Simulation summary

crystal & system & method & remark & quadrupole coupling C_Q of ¹⁷O [MHz] & field-gradient asymmetry η \\
\hline
a-InGaZnO$_{4}$ cooled at a rate of 3 × 10¹² K/s & O atom (neighbours Ga at 1.79 Å (which has 3 O), In at 2.11 Å (5 O), In at 2.29 Å (5 O); 2.33 Å from the defect) at an O vacancy holding one H (charge +1; as H on metal; the missing O was bonded to 2 In, 1 Ga and 1 Zn; nearest metals Ga at 1.6 Å, Zn at 2.0 Å, In at 2.2 Å, In at 2.6 Å and Zn at 3.3 Å) & r2SCAN & such values missed their lab check; a learned potential made the glass; the sign means little, as η is near 1 & -4.10 & 0.97 \\